{"compound": "the reaction MoCp(CO)2(NO)* + H* → Mo(CO)2(NO)* + CpH* on Mo(321)", "method": "r²SCAN+rVV10//rev-vdW-DF2", "remark": "this method puts whole depositions too far uphill", "ΔE_rxn (species adsorbed separately) [eV]": 0.24}
{"compound": "the reaction H2O* + O* → 2 OH* on Ru(0001) precovered with 9.8 CO per nm²", "system": "1.02 nm² cell", "method": "RPBE//rev-vdW-DF2", "remark": "not checked against measurements", "ΔE_rxn (species adsorbed separately) [eV]": 0.25}
{"compound": "amorphous SiO₂ film surface with an areal OH density of 4.1/nm²", "system": "reaction [C2H3O2]* + Ru(cymene)(chd) → [C2H3O2]Ru(cymene)* + chd (Ru(cymene)(chd) = (1,3-cyclohexadiene)(p-cymene)ruthenium) at a full inhibitor layer of acetic acid (bound by AcOH + OH* → C2H3O2* + H2O; 3.4 per nm²), in-plane cell area 1.45 nm²", "method": "rev-vdW-DF2//r²SCAN+rVV10", "remark": "not checked against measurements; one patch of a glass that a learned potential made; the slab has a lower form", "ΔE, separated reactants → separated products [eV]": 2.66}